Computed values

Crystal; Theory; Remark; Log10 of the forward rate constant in s⁻¹ (200 °C); Log10 of the forward rate constant in s⁻¹ (300 °C); Log10 of the forward rate constant in s⁻¹ (400 °C); Log10 of the backward rate constant in s⁻¹ (300 °C, per site at unit coverages)
scission of surface-bound SiBr2CH3 into surface-bound CH3 and SiBr2 on Mo(110); harmonic transition-state theory on RPBE//rev-vdW-DF2; "the path may rise further; only an estimate, as no saddle converged; further bonds break past the saddle"; 9.4; 9.9; 10.3; -2.3
the reaction Ru(CH3NC(CH3)NCH2)* → Ru* + CH3NC(CH3)NCH2* on Ru(10-15); harmonic transition-state theory on r²SCAN+rVV10//rev-vdW-DF2; "the same calculation in rev-vdW-DF2 missed its lab check on barriers; the barrier may be too low, as DFT didn't follow the whole path"; 6.0; 7.1; 7.9; 6.4